[r2SCAN] Sc4Pd3Ga16 (#123): Sc 3d electron count per atom (filled states) = 2.0, DOS-weighted average of E − EF over occupied Sc 3d states = -2.44 eV, Pd 4d electron count per atom (filled states) = 9.2, DOS-weighted average of E − EF over occupied Pd 4d states = -4.55 eV, Ga 4s electron count per atom (filled states) = 1.1, DOS-weighted average of E − EF over occupied Ga 4s states = -7.01 eV
[r2SCAN] HfFe4As2 (#136): Hf 5d electron count per atom (filled states) = 3.3, DOS-weighted average of E − EF over occupied Hf 5d states = -3.08 eV, Fe 3d electron count per atom (filled states) = 6.8, DOS-weighted average of E − EF over occupied Fe 3d states = -2.71 eV, As 4s electron count per atom (filled states) = 1.5, DOS-weighted average of E − EF over occupied As 4s states = -12.93 eV
[r²SCAN+rVV10] CsCaGaS3 (Cmcm): Cs 5p electron count per atom (filled states) = 6.0, occupied Cs 5p band center relative to the valence band maximum = -7.60 eV, Ga 4s electron count per atom (filled states) = 1.0, occupied Ga 4s band center relative to the valence band maximum = -7.13 eV, Ga 4p electron count per atom (filled states) = 1.8, S 3p electron count per atom (filled states) = 5.0
[r2SCAN] La8Au2Ga (C2/m): Ga 4s electron count per atom (filled states) = 1.2, DOS-weighted average of E − EF over occupied Ga 4s states = -5.96 eV, Ga 4p electron count per atom (filled states) = 2.1, DOS-weighted average of E − EF over occupied Ga 4p states = -1.44 eV
[r2SCAN] Y2Rh2Ir3B4 (#69): B 2p electron count per atom (filled states) = 2.5, DOS-weighted average of E − EF over occupied B 2p states = -4.89 eV
[r2SCAN] CePd2Sn4 (#63): Ce 5d electron count per atom (filled states) = 2.2, DOS-weighted average of E − EF over occupied Ce 5d states = -2.20 eV, Ce 4f electron count per atom (filled states) = 1.2, DOS-weighted average of E − EF over occupied Ce 4f states = -0.45 eV, Pd 4d electron count per atom (filled states) = 9.3, DOS-weighted average of E − EF over occupied Pd 4d states = -3.60 eV
[r2SCAN] ScHf2Ir4Zn (#166): Sc 3d electron count per atom (filled states) = 1.9, DOS-weighted average of E − EF over occupied Sc 3d states = -3.60 eV, Hf 5d electron count per atom (filled states) = 3.0, DOS-weighted average of E − EF over occupied Hf 5d states = -3.81 eV, Ir 5d electron count per atom (filled states) = 8.1, DOS-weighted average of E − EF over occupied Ir 5d states = -3.54 eV
[r2SCAN] HoCu4Au (#216): Ho 5d electron count per atom (filled states) = 2.6, DOS-weighted average of E − EF over occupied Ho 5d states = -2.96 eV, Cu 3d electron count per atom (filled states) = 9.7, DOS-weighted average of E − EF over occupied Cu 3d states = -3.08 eV, Au 5d electron count per atom (filled states) = 9.6, DOS-weighted average of E − EF over occupied Au 5d states = -4.88 eV
[r²SCAN+rVV10] C15H15NO2 (#2): N 2p electron count per atom (filled states) = 3.3, occupied N 2p band center relative to the valence band maximum = -6.87 eV
[r2SCAN] Ca3Ni4P4 (#71): Ni 3d electron count per atom (filled states) = 9.0, DOS-weighted average of E − EF over occupied Ni 3d states = -2.09 eV, P 3p electron count per atom (filled states) = 4.2, DOS-weighted average of E − EF over occupied P 3p states = -4.00 eV
[r²SCAN+rVV10] CsCdIrBr6 (#149): Br 4p electron count per atom (filled states) = 5.4, occupied Br 4p band center relative to the valence band maximum = -2.46 eV
[r²SCAN+U+rVV10] K3Ag2MnBr9 (#164): Br 4p electron count per atom (filled states) = 5.6, DOS-weighted average of E − EF over occupied Br 4p states = -2.18 eV
[r2SCAN] CoRh2Ga8 (#12): Co 3d electron count per atom (filled states) = 8.0, DOS-weighted average of E − EF over occupied Co 3d states = -1.73 eV, Rh 4d electron count per atom (filled states) = 8.4, DOS-weighted average of E − EF over occupied Rh 4d states = -2.90 eV, Ga 4s electron count per atom (filled states) = 1.0, DOS-weighted average of E − EF over occupied Ga 4s states = -6.74 eV
[r2SCAN] Mn3FeP2 (#26): Mn 3d electron count per atom (filled states) = 5.8, DOS-weighted average of E − EF over occupied Mn 3d states = -2.82 eV, Fe 3d electron count per atom (filled states) = 6.9, DOS-weighted average of E − EF over occupied Fe 3d states = -2.75 eV, P 3p electron count per atom (filled states) = 3.9, DOS-weighted average of E − EF over occupied P 3p states = -5.54 eV
[r²SCAN+rVV10] Cs4Rb2SbAs (P-6m2): Sb 5p electron count per atom (filled states) = 4.8, occupied Sb 5p band center relative to the valence band maximum = -0.48 eV, As 4s electron count per atom (filled states) = 1.8, occupied As 4s band center relative to the valence band maximum = -8.37 eV, As 4p electron count per atom (filled states) = 4.7, occupied As 4p band center relative to the valence band maximum = -0.34 eV
[r²SCAN+rVV10] SrZr4Te8 (#12): Zr 4d electron count per atom (filled states) = 2.9, DOS-weighted average of E − EF over occupied Zr 4d states = -2.99 eV, Te 5s electron count per atom (filled states) = 1.8, DOS-weighted average of E − EF over occupied Te 5s states = -11.51 eV, Te 5p electron count per atom (filled states) = 4.5, DOS-weighted average of E − EF over occupied Te 5p states = -3.11 eV
[r²SCAN+U] Rb2SrPuBr6 (#14): Br 4p electron count per atom (filled states) = 5.6, occupied Br 4p band center relative to the valence band maximum = -5.01 eV
[r²SCAN+rVV10] Rb3Np2ZrSe6 (#12): Se 4p electron count per atom (filled states) = 4.8, DOS-weighted average of E − EF over occupied Se 4p states = -3.62 eV
[r2SCAN] HoMn4Al8 (I4/mmm): Ho 5d electron count per atom (filled states) = 2.4, DOS-weighted average of E − EF over occupied Ho 5d states = -2.52 eV, Mn 3d electron count per atom (filled states) = 5.9, DOS-weighted average of E − EF over occupied Mn 3d states = -2.39 eV, Al 3p electron count per atom (filled states) = 2.3, DOS-weighted average of E − EF over occupied Al 3p states = -3.65 eV
[r²SCAN+U] Mg14CoMnO16 (#47): Co 3d electron count per atom (filled states) = 7.2, occupied Co 3d band center relative to the valence band maximum = -3.42 eV, Mn 3d electron count per atom (filled states) = 5.2, occupied Mn 3d band center relative to the valence band maximum = -2.59 eV, O 2p electron count per atom (filled states) = 5.5, occupied O 2p band center relative to the valence band maximum = -3.99 eV
[r2SCAN] Ca3Au3Al (#12): Au 5d electron count per atom (filled states) = 9.8, DOS-weighted average of E − EF over occupied Au 5d states = -4.97 eV, Al 3p electron count per atom (filled states) = 2.7, DOS-weighted average of E − EF over occupied Al 3p states = -2.87 eV
[r2SCAN] Ni4InSb (Cmcm): Sb 5s electron count per atom (filled states) = 1.6, DOS-weighted average of E − EF over occupied Sb 5s states = -10.62 eV, Sb 5p electron count per atom (filled states) = 3.5, DOS-weighted average of E − EF over occupied Sb 5p states = -5.03 eV
[r2SCAN] NaNiUS3 (#63): Ni 3d electron count per atom (filled states) = 8.7, DOS-weighted average of E − EF over occupied Ni 3d states = -1.79 eV, U 6d electron count per atom (filled states) = 2.6, U 5f electron count per atom (filled states) = 2.9, DOS-weighted average of E − EF over occupied U 5f states = -0.98 eV, S 3p electron count per atom (filled states) = 4.6
[r2SCAN] ZnPtO3 (#148): Zn 3d electron count per atom (filled states) = 9.9, occupied Zn 3d band center relative to the valence band maximum = -5.14 eV, Pt 5d electron count per atom (filled states) = 7.6, occupied Pt 5d band center relative to the valence band maximum = -3.67 eV, O 2p electron count per atom (filled states) = 5.0, occupied O 2p band center relative to the valence band maximum = -3.97 eV